[r2SCAN] AuLaPtZn [R3m], at the lattice parameters of MgLaPtAu: ⟨dNN⟩ = 2.817 Å, ⟨d⟩ from the Zn site to its 6 NNs = 2.742 Å
[HSE06] Br6HfRb2 [Fm-3m], at the lattice parameters of Rb2HfCl6: ⟨dNN⟩ = 2.817 Å, mean radius of the first coordination shell around the bromine site = 2.578 Å
[r2SCAN] AgAsCl6Fr2 [Fm-3m], +2.4% biaxial strain parallel to (001), zero out-of-plane strain: ⟨dNN⟩ = 2.802 Å, shortest Ag nearest-neighbour distance = 2.711 Å, longest Ag–neighbour distance in the first coordination sphere = 2.839 Å
[r2SCAN] awaruite (FeNi3), uniaxially strained by -3% along [110], zero transverse strain: ⟨dNN⟩ = 2.410 Å, shortest Fe nearest-neighbour distance = 2.410 Å, longest Fe–neighbour distance in the first coordination sphere = 2.485 Å
[r2SCAN] As8Ga9N [P31m], +2.4% biaxial strain parallel to (10-10), zero out-of-plane strain: ⟨dNN⟩ = 2.334 Å, shortest N nearest-neighbour distance = 2.074 Å, longest N–neighbour distance in the first coordination sphere = 2.097 Å
[r2SCAN] L12 TiAl3 [Pm-3m], +1.5% shear strain between [110] and [001]: ⟨dNN⟩ = 2.782 Å, shortest Al nearest-neighbour distance = 2.782 Å, longest Al–neighbour distance in the first coordination sphere = 2.812 Å
[r2SCAN] Ag5GaZr [P4/mmm], at the lattice parameters of ZrPd5Ga: ⟨dNN⟩ = 2.593 Å, mean radius of the first coordination shell around the silver site = 2.800 Å
[r2SCAN] Pt4SiGe3 [Pmm2], on the lattice of Sn4SiGe3: ⟨dNN⟩ = 2.511 Å, ⟨d⟩ from the Pt site to its 4 NNs = 2.527 Å
[r2SCAN] Se4Sn3Zn [Amm2], at the lattice parameters of Cd3ZnSe4: ⟨dNN⟩ = 2.610 Å, ⟨d⟩ from the Sn site to its 4 NNs = 2.814 Å
[r2SCAN] Ga2Se6Zn3 [R3], uniaxially strained by +2% along [0001], zero transverse strain: ⟨dNN⟩ = 2.417 Å, shortest Se nearest-neighbour distance = 2.377 Å, longest Se–neighbour distance in the first coordination sphere = 2.528 Å
[r2SCAN] Cd2NaP2Rb [P4mm], at the lattice parameters of RbNaMg2P2: ⟨dNN⟩ = 2.882 Å, ⟨d⟩ from the Cd site to its 4 NNs = 2.709 Å
[r2SCAN] CaFeOTe [P2_1/m], at the lattice parameters of CaFeOSe: ⟨dNN⟩ = 2.248 Å, ⟨d⟩ from the Te site to its 2 NNs = 2.958 Å
[r2SCAN] NiAs-type titanium monoselenide, +2% biaxial strain parallel to (11-20), zero out-of-plane strain: ⟨dNN⟩ = 2.633 Å, shortest Ti nearest-neighbour distance = 2.633 Å, longest Ti–neighbour distance in the first coordination sphere = 2.644 Å
[r2SCAN] In2O3 [R-3], +0.75% shear strain between [11-20] and [1-100]: ⟨dNN⟩ = 2.119 Å, shortest In nearest-neighbour distance = 2.102 Å, longest In–neighbour distance in the first coordination sphere = 2.340 Å
[r2SCAN] zinc-blende AlP [F-43m], +3% shear strain between [110] and [001]: ⟨dNN⟩ = 2.359 Å, shortest P nearest-neighbour distance = 2.359 Å, longest P–neighbour distance in the first coordination sphere = 2.387 Å
[PBEsol] lanthanum vanadate [C2/c], at the lattice parameters of LaNbO4: ⟨dNN⟩ = 1.844 Å, ⟨d⟩ from the V site to its 4 NNs = 1.726 Å
[r2SCAN] As4BGaSb2 [P3m1], at the lattice parameters of GaAl2BAs4: ⟨dNN⟩ = 2.320 Å, ⟨d⟩ from the Sb site to its 4 NNs = 2.585 Å
[r2SCAN] TaNiCu2 [P4/mmm], on the lattice of TaNiAl2: ⟨dNN⟩ = 2.591 Å, ⟨d⟩ from the Cu site to its 4 NNs = 2.517 Å
[HSE06] Ruddlesden-Popper Ba2O4Zr, +2.25% shear deformation between [110] and [001]: ⟨dNN⟩ = 2.249 Å, longest Ba–neighbour distance in the first coordination sphere = 2.990 Å
[r2SCAN] Ta2WZrC4 [Cmmm], on the lattice of Ta2WTiC4: ⟨dNN⟩ = 2.179 Å, ⟨d⟩ from the Zr site to its 6 NNs = 2.247 Å
[r2SCAN] SrCaN4 [C2], +2% uniaxial strain along [010], other dimensions held: ⟨dNN⟩ = 1.620 Å, shortest Ca nearest-neighbour distance = 2.320 Å, longest Ca–neighbour distance in the first coordination sphere = 2.852 Å
[r2SCAN] Al4Bi3In2P3 [P3m1], at the lattice parameters of In2Al4P3Sb3: ⟨dNN⟩ = 2.493 Å, ⟨d⟩ from the Bi site to its 4 NNs = 2.708 Å
[r2SCAN] Hf4Al2CF [P-3m1], on the lattice of Hf4Al2CN: ⟨dNN⟩ = 2.447 Å, ⟨d⟩ from the F site to its 6 NNs = 2.381 Å
[r2SCAN] Cu2CdSnSe4 [I-42m], on the lattice of Cu2ZnSnSe4: ⟨dNN⟩ = 2.419 Å, ⟨d⟩ from the Cd site to its 4 NNs = 2.605 Å
[HSE06] iron(III) tantalate [I-4m2], -3.6% biaxial strain parallel to (001), zero out-of-plane strain: ⟨dNN⟩ = 1.913 Å, shortest Ta nearest-neighbour distance = 1.902 Å, longest Ta–neighbour distance in the first coordination sphere = 1.987 Å
[r2SCAN] Sn3GeSi6 [R3m], +2.25% shear strain between [0001] and [11-20]: ⟨dNN⟩ = 2.449 Å, shortest Ge nearest-neighbour distance = 2.382 Å, longest Ge–neighbour distance in the first coordination sphere = 2.576 Å
[r2SCAN] AgCaSi2Zn [I-4m2], +3% biaxial strain parallel to (001), zero out-of-plane strain: ⟨dNN⟩ = 2.629 Å, shortest Ca nearest-neighbour distance = 3.268 Å, longest Ca–neighbour distance in the first coordination sphere = 3.394 Å
[r2SCAN] scandium monosulfide [P-6m2], at the lattice parameters of ScSe: ⟨dNN⟩ = 2.761 Å, ⟨d⟩ from the S site to its 6 NNs = 2.761 Å
[r2SCAN] SiW [P4/nmm], uniaxially strained by +2% along [100], zero transverse strain: ⟨dNN⟩ = 2.585 Å, shortest Si nearest-neighbour distance = 2.585 Å, longest Si–neighbour distance in the first coordination sphere = 3.231 Å
[r2SCAN] CuPdTi2 [P4/mmm], at the lattice parameters of Sc2PdCu: ⟨dNN⟩ = 2.810 Å, ⟨d⟩ from the Ti site to its 8 NNs = 2.829 Å
[r2SCAN] Ba2OSb2Zn2 [P6_3/mmc], at the lattice parameters of Sr2Zn2Sb2O: ⟨dNN⟩ = 2.479 Å, mean radius of the first coordination shell around the barium site = 3.119 Å
[r2SCAN] BiTiZn [I4/mmm], +1.8% shear deformation between [110] and [001]: ⟨dNN⟩ = 2.833 Å, shortest Ti nearest-neighbour distance = 2.770 Å, longest Ti–neighbour distance in the first coordination sphere = 3.011 Å